DFT results

reaction Ta(N(CH3)2)N* + H* → TaN* + HN(CH3)2* on N-terminated ε-TaN(10-11) by rev-vdW-DF2 (remark: the saddle is only one stage's, and another may be higher; a lower path, on which other bonds change too, may exist; DFT didn't follow the whole path) → tantalum-nitrogen distance in the activated complex (bond being broken) 2.31 Å, N-H bond length in the transition state (forming bond) 1.27 Å, imaginary frequency of the transition state (magnitude, rigid slab) 894 cm⁻¹, net Bader charge of the adsorbate at the transition state -0.13 e, ZPE correction to E_a,fwd -0.03 eV